fluorinated bixbyite Y2O3(111), with 3.1 F per nm², reaction Y* + F* + HCOOH(g) → Y(HCOO)* + HF(g) at a top Y atom (originally bonded to 3 O and 3 F), 1.94 nm² cell by RPBE//r2SCAN+rVV10 (remark: not checked against measurements; a state may be metastable) -> reaction energy of the ligand's uptake 0.56 eV
Ga2O3 (amorphous), Ga atom (neighbours O at 1.85, 1.90, 1.93, 1.96 and 2.13 Å; nearest metal Ga at 2.78 Å; 4.44 Å from the defect) at an O vacancy (charge +1; the missing O was bonded to 2 Ga; nearest metals Ga at 1.8 Å, Ga at 1.9 Å, Ga at 2.6 Å, Ga at 3.6 Å and Ga at 3.6 Å) by LAK on r2SCAN geometries (remark: not checked against measurements; a learned potential made the glass; the structure isn't a minimum in HSE06; the isotropic part lacks core polarization; this form is never the stable one in HSE06) -> isotropic ⁶⁹Ga hyperfine coupling 39.7 MHz, principal ⁶⁹Ga hyperfine value (smallest in size) 38.5 MHz, principal ⁶⁹Ga hyperfine value (middle in size) 38.9 MHz, principal ⁶⁹Ga hyperfine value (largest in size) 41.9 MHz